## conversion of adsorbed TaBr5 and adsorbed AlCl3 into adsorbed AlBrCl3 and adsorbed TaBr4 on Al-terminated Al3Ta(110)
r²SCAN+rVV10//rev-vdW-DF2 results
remark: this method puts whole depositions too far uphill
reaction energy (each species adsorbed separately): -0.75 eV

## gaseous (3-aminopropyl)triethoxysilane (APTES), Si atom (bonded to 3 O and C), isolated molecule
PBEsol ΔSCF on r²SCAN+rVV10 geometries results
core-level Si 2p3/2 binding energy (from the vacuum level, calibrated to one measured line): 106.74 eV
core-level Si 2p3/2 binding-energy shift (relative to Si bonded to 4 H in gaseous SiH4): -0.36 eV

## a free-standing (-101) film of 8 cation layers cut from monoclinic (P21/c) HfO2, with 3 NH3 taken up on each face per 35 Å² cell
LDA on r²SCAN+rVV10 geometries results
remark: not checked against measurements; some molecules are loosely bound and turn easily; sensitive to the arrangement of H
magnitude of the difference between its faces' vacuum levels: 0.48 eV

## clean (110)-oriented RuAl surface, surface Ru atom (bonded to 6 Al and 4 Ru, and to O and C of the adsorbate; 0.1 Å above the adsorbate-free surface's top heavy atom; one of 2 alike) beside reacted tricarbonyl(2,3-dimethylbutadiene)ruthenium (split into C8H10O2Ru (on Al and Ru) and CO (on Ru)), coverage 1.00 per nm²
PBEsol ΔSCF on r²SCAN+rVV10 geometries results
remark: its lab check passed, but had no case like this; its calibration, in a metal, may not carry over; other products may be lower
core-level Ru 3d5/2 binding energy (from the Fermi level, calibrated to one measured line): 278.88 eV

## a-Ta2O5, reaction Ta-O + H2 → Ta-H + H-O of one molecule with one Ta-O bond, at one 2.02 Å bond picked as typical, with the attacked Ta bonded to 6 O, and the leaving O to 2 Ta at an angle of 167° to the bond
transition-state theory on r²SCAN+rVV10 results
remark: not checked against measurements; a learned potential made the glass; the search is unsure in glasses with a metal; reducing the cations instead may be far more favourable; the attacked bond doesn't fully break; a higher saddle may lie on the way; no tunnelling or back reaction
log10 of the rate constant in s⁻¹ (once the molecule is beside the bond, 400 °C): -7.6
log10 of the rate per bond in s⁻¹ (in equilibrium with the gas at 1 bar, 400 °C): -12.0
log10 of the rate constant in s⁻¹ (once the molecule is beside the bond, 900 °C): 0.1
log10 of the rate per bond in s⁻¹ (in equilibrium with the gas at 1 bar, 900 °C): -4.1

## amorphous indium-gallium oxide (2:1 In:Ga), O atom (bonded to 3 In and 1 Ga at 2.07 to 2.27 Å), defect-free, quenched sample 2
r²SCAN with semicore states results
remark: such values missed their lab check; a learned potential made the glass
quadrupole coupling C_Q of ¹⁷O: -3.38 MHz

## H-adsorbed Si(111) (θ = 11.7 H/nm², clean starting surface: 2×2 with adatoms and rest atoms), removal of one surface atom as SiH2(g), 1.53 nm² cell
RPBE//r²SCAN+rVV10 results
remark: not checked against measurements; a rebuilt layer, which a real surface needn't reach; an upper bound
removal energy (at the easiest site found, with any ligands taken from the surface): 2.43 eV

## the gas-phase reaction SiH2(NEt2)2 → SiH2(NEt2) + NEt2
ωB97M(2)//PBE0-D3(BJ) results
remark: not checked against measurements
bond dissociation enthalpy at 298 K: 391.4 kJ/mol

## a shorted capacitor of wurtzite ZnO (0001) between Al(111) electrodes, 8 cation planes thick, fcc Al strained to fit the film, single domain, at the interface that the polarization points toward
r²SCAN+rVV10 results
remark: not checked against measurements; an electrode reconstructed; an interface reacted; the film reconstructed here
areal density of contacts from the film's O to the electrode's Al: 33.3 per nm²
shortest length of contacts from the film's O to the electrode's Al: 1.78 Å
mean length of contacts from the film's O to the electrode's Al: 1.81 Å
areal density of contacts from the film's Zn to the electrode's Al: 14.8 per nm²
shortest length of contacts from the film's Zn to the electrode's Al: 2.59 Å
mean length of contacts from the film's Zn to the electrode's Al: 2.63 Å

## fivefold site of ScF3(100), reaction Sc(Me2amd)3* → Sc vacancy + Sc(Me2amd)3(g) (Me2amd = N,N'-dimethylacetamidinate) at a top Sc atom (originally bonded to 5 F), 1.62 nm² cell
HSE06-D3(BJ)//r²SCAN+rVV10 results
remark: not checked against measurements; a state may be metastable; includes a rearrangement of the surface; the vacancy's form may be peculiar to r2SCAN+rVV10
desorption energy of the etch product: 4.33 eV

## a 6-atom Ir cluster on monolayer h-BN, lowest heaped or upright form
r²SCAN+rVV10 results
shortest Ir-Ir distance within the cluster: 2.32 Å
shortest distance to a surface N atom: 2.25 Å
net Bader charge on the cluster: 0.02 e
net Hirshfeld spin moment on the cluster: 5.7 μB
adhesion energy against the free cluster frozen in this shape (positive if bound): 2.23 eV

## neutral N atom interacting with a neutral I atom in vacuum, lowest electronic state found, spin-unrestricted
scalar-relativistic r²SCAN results
expectation value of S² (0.5 Å apart): 2.00
expectation value of S² (0.6 Å apart): 0.00
expectation value of S² (0.7 Å apart): 0.00
expectation value of S² (0.8 Å apart): 0.00
expectation value of S² (0.9 Å apart): 2.01
expectation value of S² (1 Å apart): 2.01

## gas-phase ReO2F2 fragmenting into ReO2F and atomic fluorine
CCSD(T)//ωB97X-D3(BJ) results
remark: not checked against measurements; some of this molecule's thresholds have a large triples correction
bond dissociation energy at 0 K: 4.09 eV

## gas-phase dissociative electron attachment e⁻ + Zr(OMe) → Zr⁻ + OCH3
r²SCAN-D4//ωB97X-D3(BJ) results
remark: not checked against measurements; an atom's spin-orbit lowering may be too small
thermochemical threshold energy at 0 K: 4.02 eV

## second intermediate in the aqueous cleavage of the Si-O bond of Si(OH)F2-OH by HF2⁻, 3 further explicit waters, etchant at 1 mol/L, associative path; at this point: adduct
B3LYP-D4/C-PCM results
Si-O distance (bond to the leaving group): 1.803 Å

## B substituting for Si at the Σ3 (112)[1-10] symmetric tilt grain boundary in fluorite CoSi2, substituting on the most compressed Si site, one solute atom per 1.04 nm²
r2SCAN meta-GGA results
remark: not checked against measurements
segregation energy from a substitutional site in bulk CoSi2 (negative if bound): -0.61 eV

## the reaction Ni(EtCp)2* → Ni(cyclo[C(CHCH3)CHCHCHCH])(EtCp)* + H* on Al/Ni-terminated NiAl(110) precovered with 12.2 Al per nm², 1.64 nm² cell
rev-vdW-DF2 results
remark: this method missed its lab check on clean surfaces' barriers
activation barrier from the adsorbed reactant: 1.12 eV
energy of the transition state relative to the gas-phase reactant: -0.48 eV

## bixbyite In2O3, Zr_In, on the 24d site with 6 O neighbours at a mean 2.19 Å, with the pure elements as reservoirs
HSE06 hybrid DFT results
remark: a hybrid suits this metal reservoir poorly; not checked against measurements
formation energy with Fermi level in mid gap: -6.76 eV
most stable charge with Fermi level in mid gap: 1 e
formation energy with Fermi level at valence band top (charge +1): -8.07 eV

## tetragonal (P42/nmc) ZrO2 with uncompensated vacancies on 1.56% of the O sites, clamped to the polar phase's (111) plane at -2% biaxial strain, in its own lowest orientation, Zr32O63 cell
r²SCAN+rVV10 results
remark: this method missed its lab check
mean static permittivity (at fixed strain): 47.8
static permittivity normal to the film (at fixed strain, with its fourfold axis at about 55° to the film's normal): 66.8
lowest principal static permittivity (at fixed strain): 18.2
middle principal static permittivity (at fixed strain): 39.9
highest principal static permittivity (at fixed strain): 85.4

## elementary step H2* → 2H* on Mo(110) in the presence of 2.9 (CH3)3CN* per nm², 1.75 nm² cell
r²SCAN+rVV10//rev-vdW-DF2 results
remark: the same calculation in rev-vdW-DF2 missed its lab check on clean surfaces' barriers; the clean surface's cell may differ in width
energy of the transition state less that on the clean surface, both relative to the gas: 0.02 eV

## melt-quenched W2C film of about 10 Å thickness between two fcc Ir(111) crystals, the lowest in energy of 3 small samples, listed from the bottom up, close-packed rows parallel, the two leads aligned
LAK + Landauer transport results
remark: the same calculation in r2SCAN missed its lab check on sharp joins of pure metals; a learned potential made the glass
specific resistance: 3.05 fΩ m²
mean electron reflection probability: 85.0 %
Landauer conductance per area: 0.2791 ×10¹⁵ S/m²

## neutral F atom interacting with a neutral Mn atom in vacuum, lowest electronic state found, relative to the separate atoms
scalar-relativistic r²SCAN results
remark: not checked against measurements
interaction energy (0.4 Å apart): 932.2 eV
interaction energy (0.45 Å apart): 653.0 eV
interaction energy (0.5 Å apart): 460.5 eV
interaction energy (0.6 Å apart): 239.6 eV
interaction energy (0.7 Å apart): 133.6 eV
interaction energy (0.8 Å apart): 79.23 eV

## the aqueous oxidation of the Ge-H bond of GeH(GeH3)2-H (a cluster model of germanium) by H2O2, 6 further explicit waters, etchant at 1 mol/L, one-step oxidation
r²SCAN-D4/SMD//B3LYP-D4 results
remark: this method missed its lab check
Gibbs energy of the reactant complex relative to the separated reactants (25 °C): 28.1 kJ/mol
Gibbs energy of the transition state relative to the separated reactants (Ge-O forms, H-O forms, Ge-H breaks, O-O breaks and H transfer, 25 °C): 89.0 kJ/mol
Gibbs energy of the product complex relative to the separated reactants (25 °C): -334.5 kJ/mol

## clean (110)-oriented GaAs surface, C atom (bonded to 3 H and O) of intact adsorbed MeOH, coverage 0.74 per nm²
r²SCAN on r²SCAN+rVV10 geometries results
remark: less sure, as electrons probably drifted into a level that the hole pulls down
Bader charge of C (with the core hole, counting its charge): -0.61 e
adsorbate's gain of Bader electrons with the core hole (which overstates the charge transfer): 0.21